Formula, Symmetry, Case, Theory, Remark, Result
silver iron oxide, No. 166, "manganese on the iron site (Mn_Fe), 14.3% Mn", LDA, -, electronic DOS in a window of about ±0.4 eV centered on the Fermi energy 0.618 states/eV per atom; electron spin polarization in an energy window around E_F -76.24 %; net spin magnetization integrated over the cell 8.665 μB; largest local spin magnetic moment μ_spin 2.275 μB
TiMoN2, No. 164, "niobium on the titanium site (Nb_Ti), 1 in 9", PBEsol, -, electronic DOS in a window of about ±0.4 eV centered on the Fermi energy 0.307 states/eV per atom
Na2Ti2Sb2O, No. 139, "magnesium on the sodium site (Mg_Na), 1 in 10", PBEsol, -, electronic DOS in a window of about ±0.4 eV centered on the Fermi energy 0.497 states/eV per atom
Be4NiSi, F-43m, -, PBE, doubtful, electronic DOS in a window of about ±0.4 eV centered on the Fermi energy 0.240 states/eV per atom
In2AlP2Sb, No. 107, -, PBEsol, -, electronic DOS in a window of about ±0.4 eV centered on the Fermi energy 0.330 states/eV per atom
vanadium disilicide, No. 151, -, r2SCAN+SOC, -, electronic DOS in a window of about ±0.4 eV centered on the Fermi energy 0.438 states/eV per atom
B2 TiRu, Pm-3m, "neutral Ru vacancy, 32-atom cell", PBEsol, -, electronic DOS in a window of about ±0.4 eV centered on the Fermi energy 0.384 states/eV per atom
ordered Ti3Ga0.5Al0.5C, No. 123, -, PW91, -, electronic DOS in a window of about ±0.4 eV centered on the Fermi energy 0.656 states/eV per atom
TaMo2CrN4, No. 156, "neutral chromium monovacancy (V_Cr), 32-atom cell", rev-vdW-DF2, "doubtful: the cells may be in different spin or electronic states, so their differences needn't come from the stated change", electronic DOS in a window of about ±0.4 eV centered on the Fermi energy 0.311 states/eV per atom; electron spin polarization in an energy window around E_F 8.94 %; net spin magnetization integrated over the cell 2.366 μB; largest local spin magnetic moment μ_spin 0.767 μB
Mo2AsP3, Cm, -, PBEsol, -, electronic DOS in a window of about ±0.4 eV centered on the Fermi energy 0.324 states/eV per atom; formation energy referenced to the C2/m phases of MoP2 and MoAs2 28.69 meV per atom
hexagonal close-packed aluminium(10-10) surface, -, 9.9 Å film, revPBE, -, electronic DOS in a window of about ±0.4 eV centered on the Fermi energy 0.472 states/eV per atom
Ti3W3Al2C4, P-3m1, "Fe substituting for Al, 16.7% Fe", PBEsol, -, electronic DOS in a window of about ±0.4 eV centered on the Fermi energy 0.398 states/eV per atom; electron spin polarization in an energy window around E_F -6.83 %; net spin magnetization integrated over the cell 3.103 μB; largest local spin magnetic moment μ_spin 2.761 μB
ordered Al0.5Ga0.5As, No. 123, "silicon on the aluminum site (Si_Al), 1 in 8", PBE+D3(BJ), -, electronic DOS in a window of about ±0.4 eV centered on the Fermi energy 0.468 states/eV per atom
rock-salt scandium(III) nitride, No. 225, "vanadium on the scandium site, 1 in 16", PBEsol, doubtful, electronic DOS in a window of about ±0.4 eV centered on the Fermi energy 0.165 states/eV per atom; electron spin polarization in an energy window around E_F 17.38 %
PbSi5, P3m1, "Sb substituting for Pb, 1 in 4", LDA+SOC, -, electronic DOS in a window of about ±0.4 eV centered on the Fermi energy 0.186 states/eV per atom
L12-ordered AgAu3, -, "lithium on the silver site (Li_Ag), 1 in 8", r²SCAN, -, electronic DOS in a window of about ±0.4 eV centered on the Fermi energy 0.270 states/eV per atom
Co3NiSi8, Pmmm, "Pt substituting for Co (site 2 of 2), 1 in 6", PBE, -, electronic DOS in a window of about ±0.4 eV centered on the Fermi energy 0.229 states/eV per atom
Li2NbOsO6, No. 146, "platinum on the lithium site (Pt_Li) (site 1 of 2), 1 in 8", optB88-vdW, doubtful, electronic DOS in a window of about ±0.4 eV centered on the Fermi energy 0.515 states/eV per atom
TiHfCN, R3m, "neutral C vacancy (next to 6 Ti), 32-atom cell", PBE, -, electronic DOS in a window of about ±0.4 eV centered on the Fermi energy 0.277 states/eV per atom
TaNbS2Te2, P-6m2, -, PBE, -, electronic DOS in a window of about ±0.4 eV centered on the Fermi energy 0.738 states/eV per atom
ordered SnS1.25Te0.5Se0.25, No. 8, -, r²SCAN, -, electronic DOS in a window of about ±0.4 eV centered on the Fermi energy 0.115 states/eV per atom; formation energy referenced to the R3m phases of Sn4S5Se3 and Sn4S5Te3 3.795 meV per atom
PdPtSTe, No. 25, "antimony on the tellurium site (Sb_Te), 25% Sb", PBEsol, -, electronic DOS in a window of about ±0.4 eV centered on the Fermi energy 0.360 states/eV per atom
PdPtPb8, No. 21, -, LDA, -, electronic DOS in a window of about ±0.4 eV centered on the Fermi energy 0.496 states/eV per atom
NbWS3Se, No. 1, "tellurium on the selenium site (Te_Se) (next to 2 Nb and 1 W), 1 in 4", r2SCAN+D3(BJ)-ATM, -, electronic DOS in a window of about ±0.4 eV centered on the Fermi energy 0.400 states/eV per atom